Simulation summary

RuIrGa2 (No. 123) by r2SCAN meta-GGA => electric field gradient Vzz at Ir -6.57 ×10²¹ V/m², Ir quadrupolar asymmetry parameter ηQ 0.00
La4Ir2Br (No. 166) by r2SCAN+rVV10 => electric field gradient Vzz at Ir -10.8 ×10²¹ V/m², Ir quadrupolar asymmetry parameter ηQ 0.00, absolute value of the nuclear quadrupole coupling constant of iridium 212 MHz, highest Ir NQR frequency 106 MHz
ordered HgTe0.25Se0.5S0.25 (No. 121) by r2SCAN+rVV10 => electric field gradient Vzz at Hg -3.64 ×10²¹ V/m², Hg quadrupolar asymmetry parameter ηQ 0.56, absolute value of the nuclear quadrupole coupling constant of mercury 34.1 MHz, highest Hg NQR frequency 17.9 MHz
Mn2Pd2Au (C2/m) by r2SCAN meta-GGA => electric field gradient Vzz at Au -12.4 ×10²¹ V/m², Au quadrupolar asymmetry parameter ηQ 0.96, absolute value of the nuclear quadrupole coupling constant of gold 163 MHz, highest Au NQR frequency 93.4 MHz
Pd3Au2Sn2 (No. 12) by r2SCAN meta-GGA => electric field gradient Vzz at Au -8.50 ×10²¹ V/m², Au quadrupolar asymmetry parameter ηQ 0.18, absolute value of the nuclear quadrupole coupling constant of gold 112 MHz, highest Au NQR frequency 56.5 MHz
CdIrAsO6 (P-31c) by r2SCAN meta-GGA => electric field gradient Vzz at Ir -6.18 ×10²¹ V/m², Ir quadrupolar asymmetry parameter ηQ 0.00, absolute value of the nuclear quadrupole coupling constant of iridium 122 MHz, highest Ir NQR frequency 61.0 MHz
YHfSi (No. 129) by r2SCAN meta-GGA => electric field gradient Vzz at Hf -3.41 ×10²¹ V/m², Hf quadrupolar asymmetry parameter ηQ 0.00, absolute value of the nuclear quadrupole coupling constant of hafnium 278 MHz, highest Hf NQR frequency 59.6 MHz
La2Pt2Zn3 (C2/m) by r2SCAN meta-GGA => electric field gradient Vzz at Pt 27.4 ×10²¹ V/m², Pt quadrupolar asymmetry parameter ηQ 0.44
Mg6RhPt2 (No. 164) by r2SCAN meta-GGA => electric field gradient Vzz at Pt -3.14 ×10²¹ V/m², Pt quadrupolar asymmetry parameter ηQ 0.00
Cs2U3OsO12 (No. 166) by r2SCAN meta-GGA => electric field gradient Vzz at Os 1.22 ×10²¹ V/m², Os quadrupolar asymmetry parameter ηQ 0.62
Sc3PdAuIn3 (P-6) by r2SCAN meta-GGA => electric field gradient Vzz at Au 13.1 ×10²¹ V/m², Au quadrupolar asymmetry parameter ηQ 0.00, absolute value of the nuclear quadrupole coupling constant of gold 173 MHz, highest Au NQR frequency 86.6 MHz
Ti2RhPtGa2 (No. 187) by r2SCAN meta-GGA => electric field gradient Vzz at Pt 26.4 ×10²¹ V/m², Pt quadrupolar asymmetry parameter ηQ 0.01
SrZrNbIr2 (No. 119) by r2SCAN meta-GGA => electric field gradient Vzz at Ir -24.8 ×10²¹ V/m², Ir quadrupolar asymmetry parameter ηQ 0.34, absolute value of the nuclear quadrupole coupling constant of iridium 490 MHz, highest Ir NQR frequency 250 MHz
MoRh2Ir (No. 38) by r2SCAN meta-GGA => electric field gradient Vzz at Ir 3.91 ×10²¹ V/m², Ir quadrupolar asymmetry parameter ηQ 0.51, absolute value of the nuclear quadrupole coupling constant of iridium 77.2 MHz, highest Ir NQR frequency 40.2 MHz
La5AuGa2 (I4/mcm) by r2SCAN meta-GGA => electric field gradient Vzz at Au -8.23 ×10²¹ V/m², Au quadrupolar asymmetry parameter ηQ 0.00, absolute value of the nuclear quadrupole coupling constant of gold 109 MHz, highest Au NQR frequency 54.4 MHz
Hf2Pt9In (No. 123) by r2SCAN meta-GGA => electric field gradient Vzz at Hf -0.82 ×10²¹ V/m², absolute value of the nuclear quadrupole coupling constant of hafnium 67.2 MHz, highest Hf NQR frequency 14.4 MHz
PdPtB (Pmn21) by r2SCAN meta-GGA => electric field gradient Vzz at Pt -15.7 ×10²¹ V/m², Pt quadrupolar asymmetry parameter ηQ 0.68
LaNiIr2Al4 (No. 166) by r2SCAN meta-GGA => electric field gradient Vzz at Ir 2.66 ×10²¹ V/m², Ir quadrupolar asymmetry parameter ηQ 0.00, absolute value of the nuclear quadrupole coupling constant of iridium 52.5 MHz, highest Ir NQR frequency 26.3 MHz
BaPtGa6 (No. 123) by r2SCAN meta-GGA => electric field gradient Vzz at Pt 6.34 ×10²¹ V/m², Pt quadrupolar asymmetry parameter ηQ 0.00
CsAuCl2 (No. 194) by r2SCAN+rVV10 => electric field gradient Vzz at Au -41.1 ×10²¹ V/m², Au quadrupolar asymmetry parameter ηQ 0.00
YZrAs (No. 139) by r2SCAN meta-GGA => electric field gradient Vzz at Y -3.63 ×10²¹ V/m², Y quadrupolar asymmetry parameter ηQ 0.00, electric field gradient Vzz at Zr -2.29 ×10²¹ V/m², Zr quadrupolar asymmetry parameter ηQ 0.36, absolute value of the nuclear quadrupole coupling constant of zirconium 9.75 MHz, highest Zr NQR frequency 2.85 MHz
Ca2Ir3Ge (R-3m) by r2SCAN meta-GGA => electric field gradient Vzz at Ir -22.8 ×10²¹ V/m², Ir quadrupolar asymmetry parameter ηQ 0.12
Mg8Ir2Cu (C2/m) by r2SCAN meta-GGA => electric field gradient Vzz at Ir -9.43 ×10²¹ V/m², Ir quadrupolar asymmetry parameter ηQ 0.47, absolute value of the nuclear quadrupole coupling constant of iridium 186 MHz, highest Ir NQR frequency 96.4 MHz
Tl3IrCl6 (No. 14) by r2SCAN+rVV10 => electric field gradient Vzz at Ir 1.25 ×10²¹ V/m², Ir quadrupolar asymmetry parameter ηQ 0.92, absolute value of the nuclear quadrupole coupling constant of iridium 24.7 MHz, highest Ir NQR frequency 14.0 MHz